Simulation summary

Q: What does PBEsol give for the Ag_Al defect (site 1 of 2) in D022 TaAl3 (space group I4/mmm, #139) (1/27 substitution)?
A: The density of states within about 0.4 eV of the Fermi energy is 0.243 states/eV per atom.

Task: estimate the LDA result for the (001) Fe2Co3Pt4 surface (space group C2/m, #12) (7.5 Å thick film).
Answer: net spin moment 1.44 Bohr magnetons per atom

Task: estimate the r2SCAN+D3(BJ) result for Cu substituting for W in D019 WIr3 (space group P63/mmc) (1 in 6).
Answer: density of states within about 0.4 eV of the Fermi energy 0.530 states/eV per atom

Task: estimate the PBEsol result for a neutral Zn vacancy (site 2 of 5) in MgZn5O6 (space group Pm) (24-atom cell) (remark: doubtful: the moment doesn't fit the electron count, so bands are partly filled on this k-mesh).
Answer: net μ_spin per cell 1.893 Bohr magnetons and largest single-site spin moment (m_max) 0.341 Bohr magnetons

Task: estimate the rev-vdW-DF2 result for the (100) surface of InAl4Sb5 (space group I-4m2) (8.8 Å film).
Answer: ionisation energy 4.92 eV

Task: estimate the r²SCAN result for Sr2Au3AgAl4 (space group C222).
Answer: lattice constant a 6.305 Å, unit-cell edge length b 6.311 Å and lattice constant c 10.71 Å

Q: What does HSE06 give for the (010) RuSn4 surface (space group Ccce, #68) (11.8 Å thick film)?
A: The calculated band gap is 0.00 eV.

Task: estimate the r²SCAN result for the (001) Zr4NbC4 surface (space group I4/m, #87) (9.3 Å thick film).
Answer: average distance from each atom to its closest neighbor 2.221 Å, height difference between the highest and lowest nuclei in the film 7.102 Å and separation of the closest pair of atoms 2.190 Å

Task: estimate the r2SCAN+SOC result for the (100) Sc2Cu2Sn surface (space group P4/mbm, #127) (10.6 Å thick film).
Answer: calculated band gap 0.00 eV

Task: estimate the PBEsol result for Ca2MnSbO6 (space group C2/m) (remark: not the ground state).
Answer: largest single-site spin moment (m_max) 3.270 Bohr magnetons

Task: estimate the r2SCAN+D3(BJ)-ATM+SOC result for the (001) Y2Zr2N3 surface (space group C2/m, #12) (16.6 Å thick film) (remark: doubtful: it includes the strain energy of another functional's geometry).
Answer: surface energy 1.98 J m-2

Task: estimate the r²SCAN result for the (010) PtPd5GeSi2 surface (space group Amm2, #38) (5.6 Å thick film).
Answer: density of states within about 0.2 eV of the Fermi energy 0.248 states/eV per atom

Q: What does HSE06 give for the (11-20) CaHfO3 surface (space group R-3, #148) (8.3 Å thick film)?
A: The EA is 1.79 eV.

Task: estimate the r²SCAN result for the (110) RuCoGa2 surface (space group Fm-3m, #225) (10.3 Å thick film).
Answer: vacuum work function 4.78 eV

Task: estimate the r²SCAN result for BiAs7Se12 (space group Pm, #6) (remark: doubtful: the cell and its end members may not have kept one structure).
Answer: energy of mixing ΔE_mix (reference states: Bi2Se3 and As2Se3, both in space group Pnma) 10.94 meV per atom

Q: What does HSE06 give for the Ge_Al defect (10-fold site) in FeAl3Si2 (space group Pbcn, #60) (1/12 substitution) (remark: doubtful)?
A: The density of states within about 0.4 eV of the Fermi energy is 0.205 states/eV per atom.